AlMe3 adsorbed on α-cristobalite SiO2(101) with 4.9 F per nm², coverage 0.61 per nm², intact | CCSD(T)-corrected RPA+rSE//r2SCAN+rVV10 (remark: not checked against measurements; counts from the monomer, though the vapour can be largely dimers) | E_ad (negative values indicate attraction to the surface): -0.43 eV
N2H4(a) → 2 NH2(a) over Rh(111) | RPBE//rev-vdW-DF2 (remark: not checked against measurements) | reaction energy with each species adsorbed separately: -1.26 eV
amorphous Al2O3 with 7.2 OH per nm², reaction O-H* + MoOF4 → O-MoOF3* + HF at a full inhibitor layer of (dimethylamino)trimethylsilane (bound by SiMe3(NMe2) + H* → SiC3H9* + C2H7N; 2.7 per nm²), less one molecule per cell,, 1.11 nm² cell, gas at 10 Pa | transition-state theory on optB88-vdW//r2SCAN+rVV10 (remark: not checked against measurements; one patch of a glass that a learned potential made; the slab has a lower form; with estimated vibrations) | log10 of the net turnover frequency in s⁻¹ at 250 °C, neglecting competing reactions: 4.2 | log10 of the net turnover frequency in s⁻¹ at 400 °C, neglecting competing reactions: 4.1 | log10 of the net turnover frequency in s⁻¹ at 550 °C, neglecting competing reactions: 3.9
Hf0.5Zr0.5O2 with the monoclinic P21/c structure, Ga acceptors on 18.8% of the cation sublattice, O-site vacancies (4.69%) providing charge compensation, stress-free, one quasi-random Hf13Zr13Ga6O61 cell | DFT (r2SCAN) (remark: not checked against measurements) | pseudocubic short-axis length: 5.120 angstrom | intermediate pseudo-cubic cell parameter: 5.126 angstrom | pseudocubic long-axis length: 5.304 angstrom
wurtzite ZnO, Ta substituting for Zn (TaZn), charge +3, atom: Zn with 3 O at 1.90 Å, 5.4 Å from the defect | PBEsol ΔSCF on r2SCAN geometries (remark: such values missed their lab check, which had only other elements) | Zn 2p core-level shift (CLS) referenced to the ideal bulk crystal: 1.57 eV
F-terminated Si(100)-(2×1), one F per dimer atom, etch step (*Si)2SiF2 + H(g) → (*Si)SiHF2 + *Si• (H• breaking the Si-Si back bond; once the site has reacted with 1 F2), 1.18 nm² cell | HSE06-D3(BJ)//r2SCAN+rVV10 (remark: not checked against measurements; its electronic state is in doubt) | reaction energy relative to the separated reactants, at the most favorable site found: -1.26 eV
substitutional Sn at a site 2.5 Å below the Mo(111) surface | RPBE on rescaled rev-vdW-DF2 geometries (remark: the same calculation in rev-vdW-DF2 missed its lab check on pure metals) | substitution energy E_sub (Sn from solid α-Sn, Mo to solid Mo): 1.37 eV | E_seg (vs. equivalent site 5.2 Å deep, negative when this site is preferred): 0.18 eV
bare Ge(100), with buckled dimers (p(2×2)), surface Ge atom (bonded to 3 Ge, and to Si of the adsorbate; 0.3 Å below the adsorbate-free surface's top heavy atom) beside the adsorbed product of the step SiMe3(NMe2) → SiMe3* + NMe2*, coverage 0.78 per nm² | r2SCAN+rVV10 (remark: the product may have lower forms) | smallest bonded Ge–Ge distance: 2.46 angstrom | longest Ge–Ge bond: 2.51 angstrom | Ge–Si bond length to the adsorbate: 2.39 angstrom
zinc-blende AlP [F-43m], interstitial O, charge -2, no free-carrier scattering, 1e20 defects/cm³ | PBEsol (partly with r2SCAN force constants) + T-matrix and Boltzmann transport (remark: the same calculation in r2SCAN missed its lab check on dopants that give free carriers; the defect's scattering is probably a little low) | average inverse phonon lifetime due to defects at 1 THz: 0.29 ns⁻¹ | average inverse phonon lifetime due to defects at 1.5 THz: 1.7 ns⁻¹ | average inverse phonon lifetime due to defects at 2 THz: 6.1 ns⁻¹ | average inverse phonon lifetime due to defects at 3 THz: 74 ns⁻¹ | average inverse phonon lifetime due to defects at 4 THz: 130 ns⁻¹ | average inverse phonon lifetime due to defects at 6 THz: 110 ns⁻¹
amorphous mixed oxide of indium, gallium and zinc in the atomic proportions 4:1:1, In atom (bonded to 5 O; to 6 O without the defect; 2.27 Å from the defect) at an O vacancy (charge 0; the missing O was bonded to 3 In and 1 Ga; nearest metals Ga at 1.5 Å, In at 1.8 Å, In at 2.3 Å, In at 2.8 Å and In at 3.8 Å) | DFT (r2SCAN) (remark: such values missed their lab check, which had only other elements; a learned potential made the glass) | C_Q (e²qQ/h) of ¹¹⁵In: -111 MHz | quadrupole asymmetry parameter η: 0.31
W2B [I4/mcm], r2SCAN structure | r2SCAN+SOC + Boltzmann transport with a constant mean free path (remark: the same calculation in r2SCAN missed its lab check; the lattice has imaginary phonons at 295 K in one or more functionals) | low-field ordinary Hall constant at 295 K for a field applied along the a direction (positive if hole-like): -2.03 ×10⁻¹⁰ m³/C | low-field ordinary Hall coeff. (295 K, B ∥ c, n-type negative): -1.53 ×10⁻¹⁰ m³/C | directional mean of the ordinary Hall coefficient for ω_cτ ≪ 1 at 295 K (R_H < 0 for electrons): -1.86 ×10⁻¹⁰ m³/C
clean Si(001)-2×1, strained by +1.5% in its plane, reaction C (second layer) + Si (top layer) → C (top layer) + Si (second layer) (direct exchange between the top two layers; the two bonded atoms swap places directly, with no adatom or vacancy to help), 2.44 nm² cell | r2SCAN+rVV10 | zero-point correction to the activation barrier (from an intermediate): -0.02 eV | ZPE correction to the reaction energy: 0.04 eV
adsorbate-free Al(111), surface Al atom (bonded to 6 Al, and to F of the adsorbate; 0.4 Å above the adsorbate-free surface's top heavy atom) beside adsorbed atomic F, coverage 0.91 per nm² | r2SCAN+rVV10 | smallest bonded Al–Al distance: 2.86 angstrom | longest Al–Al bond: 2.87 angstrom | Al–F bond length to the adsorbate: 1.68 angstrom
rutile GeO2 [P4_2/mnm], F_{i} migration, path: the lowest for long-range travel along one line, charge -1 | DFT (r2SCAN) (remark: a rival form or path lies close; not checked against measurements) | ΔV_m (> 0 if the migration barrier rises under compression): 1.4 Å^3 | slope of migration energy vs. tensile biaxial strain in the (001) plane: -28 meV/% | min. dE_m/dε over orientations (uniaxial stress ∥ [100], tensile ε > 0): -65 meV/% | max. dE_m/dε over orientations (uniaxial stress ∥ [100], tensile ε > 0): 51 meV/%
clean ruthenium (0001) surface, (cyclopentadienyl)tris(dimethylamido)hafnium adsorbed on a full inhibitor layer of benzenethiol (bound by PhSH → C6H5* + S* + ½ H2; 1.9 per nm²), less one molecule per cell,, 1.57 nm² cell | optB88-vdW//r2SCAN+rVV10 (remark: not checked against measurements) | adsorption energy of the intact molecule, negative when bound: -1.81 eV
bilayer of H-WSTe (Te-W-S from the bottom) on WSe2 sliding from AbA BcB to AbA CaC stacking, sites lettered from the bottom, anions in capitals, strained to a common lattice | rev-vdW-DF2 (remark: not checked against measurements) | a-axis lattice constant: 3.322 angstrom | change in the electrostatic potential discontinuity, top-side minus bottom-side vacuum: 75.3 mV | switchable P_2D (half the absolute change in vertical dipole per area): 0.333 pC/m
ZnInGaO4 [R3m], Si interstitial defect (Si_{i}) | DD-RSH-CAM (remark: this charge state isn't settled) | shortest Si–O bond length, q = +2: 1.69 angstrom
ZnF2(110), ligand transfer F* + SiCl2(CH3)2 → Cl* + SiFCl(CH3)2, which hands Cl to a top Zn atom (originally bonded to 5 F), 1.65 nm² cell | rev-vdW-DF2//r2SCAN+rVV10 (remark: not checked against measurements) | adsorption energy before reaction (negative if bound): -0.91 eV | reaction energy ΔE = E(separated products) − E(separated reactants): -0.71 eV | energy of the adsorbed products relative to the separated reactants, before desorption: -0.78 eV | ΔE_des of the gaseous product: 0.07 eV
anatase (TiO2), Cu substituting for Ti (CuTi) | DD-RSH-CAM (remark: less sure for a partly filled d or f shell; this method missed its lab check) | (2+/3+) triple donor level above the valence band: 1.13 eV | (2+/3+) triple donor level below the conduction band: 3.53 eV
gaseous TiCl3(OAc)⁻, doublet, anion of: (acetato)trichlorotitanium | ωB97X-D3(BJ) | E_ZPE: 1.501 eV
bare β-Ga2O3(010), reaction Ga(CH3COO)2* + CH3COOH(g) → Ga(CH3COO)3* + H* (on O) at a top Ga atom (originally bonded to 3 O), 1.37 nm² cell | ωB97M-V//r2SCAN+rVV10 (remark: not checked against measurements; a state may be metastable; the surface is metastable, as it has a lower form) | ΔE of ligand uptake: -1.94 eV
migration of Cu atoms along the symmetric Σ7 [-111] tilt grain boundary on the (321) plane in fcc Au | RPBE (remark: the same calculation in r2SCAN missed its lab check) | sum of migration energy along [-111] and any defect formation energy: 0.59 eV | sum of migration energy along [1-45] and any defect formation energy: 0.65 eV
wurtzite AlN with In on 25% of the cation sites, with the dopants filling adjacent basal planes in turn, stress-free, Al36In12N48 cell | DFT (PBEsol) (remark: the same calculation in r2SCAN+rVV10 missed its lab check) | ε_∞ perpendicular to c: 5.30 | ε_zz^∞ (z ∥ c): 5.63
bixbyite In2O3 [Ia-3], interstitial Fe, charge +3, 5 unpaired electrons, no free-carrier scattering, 1e20 defects/cm³ | r2SCAN + T-matrix and Boltzmann transport (remark: this method missed its lab check on dopants that give free carriers; the defect's scattering is probably a little low; leaves out scattering by the defect's spin or reorientation) | average inverse relaxation time for phonon-defect scattering at 0.5 THz (force-constant change ΔK only): 0.71 ns⁻¹ | average inverse relaxation time for phonon-defect scattering at 1 THz (force-constant change ΔK only): 27 ns⁻¹ | average inverse relaxation time for phonon-defect scattering at 1.5 THz (force-constant change ΔK only): 310 ns⁻¹ | average inverse relaxation time for phonon-defect scattering at 2 THz (force-constant change ΔK only): 120 ns⁻¹ | average inverse relaxation time for phonon-defect scattering at 3 THz (force-constant change ΔK only): 170 ns⁻¹ | average inverse relaxation time for phonon-defect scattering at 4 THz (force-constant change ΔK only): 150 ns⁻¹
amorphous In-Ga oxide (In:Ga = 1:5), O atom (bonded to 3 Ga; 3.69 Å from the defect) at interstitial H (charge -1; as a hydroxyl; nearest metals Ga at 2.6 Å, Ga at 2.6 Å, In at 2.8 Å, Ga at 3.1 Å and Ga at 3.1 Å) | LAK on r2SCAN geometries (remark: such values missed their lab check; a learned potential made the glass; metals trap two of the electrons, and in HSE06 such forms are almost never as stable as charge +1) | ¹⁷O NMR quadrupolar coupling parameter C_Q: 3.11 MHz
isolated system of one neutral titanium atom and one neutral strontium atom, lowest electronic state found, classical scattering by the repulsive part of the potential, Ti striking Sr at rest, by laboratory energy | scalar-relativistic r2SCAN (remark: not checked against measurements) | S_n(E = 155 eV): 292 eV Å² | S_n(E = 464 eV): 530 eV Å² | S_n(E = 1546 eV): 913 eV Å² | S_n(E = 4639 eV): 1330 eV Å²
Ir [Fm-3m], free-standing 3.11 nm thick (111) film, 14 atomic layers, 300 K, current along [1-21] | DFT (r2SCAN) (remark: not checked against measurements) | ballistic-limit G/W (chemical potential shift Δμ = -0.2 eV): 68.3 G₀/nm | ballistic-limit G/W (chemical potential shift Δμ = -0.1 eV): 67.8 G₀/nm | ballistic-limit G/W (chemical potential shift Δμ = +0.1 eV): 67.4 G₀/nm | ballistic-limit G/W (chemical potential shift Δμ = +0.2 eV): 65.9 G₀/nm
β-Si3N4(0001) with 6.0 NH2 and 6.0 NH per nm², etch step (*N)2SiF2 + FNO(g) → (*N)SiF3 + *N(NO) (FNO breaking the Si-N back bond; once the site has reacted with 1 HF; the site also has a dative bond to *NH2), 1.50 nm² cell | HSE06-D3(BJ)//r2SCAN+rVV10 (remark: not checked against measurements) | adsorption energy before reaction (negative if bound): -0.33 eV | reaction energy relative to the separated reactants: -0.73 eV
acac transfer from adsorbed Al(acac)(CH3) to the Al/Ni-terminated NiAl(110) surface to leave adsorbed Al(CH3), acac: acetylacetonate | rev-vdW-DF2 (remark: DFT didn't follow the whole path) | length of the breaking Al-O bond in the transition state: 2.55 angstrom | ν_imag of the transition state (magnitude, slab frozen): 69 1/cm | net QTAIM charge on the adsorbate in the transition state: -0.26 e | zero-point energy contribution to the forward activation barrier: -0.04 eV
gas-phase reaction CoCp(CO) + B(OH)(OSiH3)2 → CoH(OB(OSiH3)2)Cp(CO), second reactant: a molecular model of boron's hydroxyl; surface modeled: silica | ωB97M-V//ωB97X-D3(BJ) (remark: not checked against measurements) | ΔH of reaction at 298 K: 19.6 kJ/mol | Gibbs free energy of reaction at 100 °C and 1 bar: 96.2 kJ/mol | Gibbs free energy of reaction at 200 °C and 1 bar: 117.5 kJ/mol | Gibbs free energy of reaction at 300 °C and 1 bar: 138.8 kJ/mol | Gibbs free energy of reaction at 400 °C and 1 bar: 160.0 kJ/mol
Hf(CF3)Cl2⁻ formation by electron attachment to gas-phase Hf(CF3)Cl3 with loss of a neutral chlorine atom | r2SCAN-D4//ωB97X-D3(BJ) (remark: not checked against measurements) | thermochemical reaction threshold ΔE(0 K): 3.88 eV
ZrP2 [Pnma], r2SCAN structure, axes b < a < c | r2SCAN+SOC + Boltzmann transport with a constant mean free path (remark: not checked against measurements) | transverse ordinary magnetoresistance Δρ/ρ_0 (three-axis mean, B × mean free path = 100 T·nm): 2.6 % | transverse ordinary magnetoresistance Δρ/ρ_0 (three-axis mean, B × mean free path = 1000 T·nm): 84 % | orbital contribution to the longitudinal magnetoresistance at Bλ = 100 T nm, averaged over x, y and z: 0.80 % | orbital contribution to the longitudinal magnetoresistance at Bλ = 1000 T nm, averaged over x, y and z: 19 %